DFT (PBE) run on InN, (110) film, about 11 Å thick finished: E_vac − E_CBM = 4.78 eV
PBE+D3(BJ) run on BiSbSe2Te (C2/m), nanosheet, 2 ML finished: E_vac − E_CBM = 4.74 eV
HSE06@PBE run on AlN (aluminum nitride) (Fm-3m), (001) surface, slab thickness = 10.1 Å finished: E_vac − E_CBM = 1.16 eV [measured: AlN (wurtzite, P63mc): electron affinity = 1.9 eV (298 K)]
r²SCAN+rVV10 run on In3GaSe3S (Pm), nanosheet, 2 ML (remark: doubtful) finished: E_vac − E_CBM = 4.47 eV
DFT (PBE) run on indium gallium aluminum arsenide (InGaAlAs3), film, in (11-20) orientation,, with a thickness of about 8 Å, orientation given in the ordered crystal's own axes finished: E_vac − E_CBM = 3.86 eV
DFT (PBEsol) run on monoclinic InGaO3 (C2/m), (001) surface, 17.7 Å film finished: E_vac − E_CBM = 5.92 eV
DFT (PBE) run on aluminum indium gallium selenide (Al2InGaSe4), neutral missing aluminum atom (VAl) (next to 1 In and 3 Se) in a sheet, supercell size: 32 atoms finished: E_vac − E_CBM = 5.68 eV
PBE+D3(BJ) run on chalcopyrite AgGaS2 (I-42d), (110) surface, 12.0 Å film finished: E_vac − E_CBM = 4.09 eV